[LAK ΔSCF on r2SCAN geometries] amorphous indium-zinc oxide (5:1 In:Zn), O atom (neighbours In at 2.07 Å (which has 5 O), In at 2.13 Å (5 O), In at 2.13 Å (5 O), In at 2.22 Å (5 O)), quenched structure 7, no defects (remark: not checked against measurements; a learned potential made the glass): XPS chemical shift ΔE_b of the O 1s level relative to its mean in the defect-free film = 0.35 eV